Computed values

With rev-vdW-DF2, we obtain for the reaction Ru(Me-amd)2(CO)2* → Ru(CH3NC(CH3)NCH2)(Me-amd)(CO)2* + H* on Ru(0001) precovered with 23.9 B per nm² (1.59 nm² cell, Me-amd: N,N'-dimethylacetamidinate) (remark: this method missed its lab check on clean surfaces' barriers; the saddle has no imaginary mode on a rigid slab; the surface itself rearranges; the search may have missed a lower arrangement of the layer) an energy of the transition state relative to the gas-phase reactant of -2.11 eV. With r²SCAN+rVV10//rev-vdW-DF2, we obtain for CH3CH(CH3)OH* dissociation to CH3CH(CH3)O* and H* on the Rh(111) surface at a Cp precoverage of 1.9 nm⁻² (A = 1.57 nm²) (remark: the same calculation in rev-vdW-DF2 missed its lab check on clean surfaces' barriers; any barrier to entering the layer is left out; the slab's lower magnetic state isn't used) an energy of the transition state relative to the gas-phase reactant of -0.27 eV. Calculations on (CH3)2NNH2* dissociating to N(CH3)2* + NH2* on Mo(110) carrying 2.3 preadsorbed (Cp) per square nanometre (A = 1.75 nm²) with rev-vdW-DF2 (remark: this method missed its lab check on clean surfaces' barriers; any barrier to entering the layer is left out) yield an energy of the transition state relative to the gas-phase reactant of -0.93 eV. Calculations on the Ir(acac)(CO)2* → Ir(CO)2* + acac* step on iridium (211) precovered with 5.5 H per nm² (1.82 nm² cell, acac: acetylacetonate) with optB88-vdW//rev-vdW-DF2 (remark: the same calculation in rev-vdW-DF2 missed its lab check on clean surfaces' barriers) yield an energy of the transition state relative to the gas-phase reactant of -2.47 eV and an energy of the transition state less that on the clean surface, both relative to the gas of 1.74 eV.